Calculated properties

Within r2SCAN, V3WSi2C6 (P3m1) is found to have a mass density of 5.683 g/cc, an average distance from each atom to its closest neighbor of 1.919 Å, a unit cell dimension a of 3.124 Å, a lattice parameter c of 16.07 Å and an average distance from the V site to its 4 nearest neighbors of 1.947 Å.
ilmenite-type NbLiO3 was studied in AM05, where its theoretical energy gap equals 3.99 eV. In the lab, NbLiO3 (phase not stated) shows a band gap of 4.19 eV (6 K, indirect, optical absorption).
Within PBEsol, Pb4Rh6NbTi (No. 65) is found to have a bulk modulus K of 155 GPa.
SnPbSTe (No. 160) was studied in r2SCAN, where its me* equals 0.13 m_0.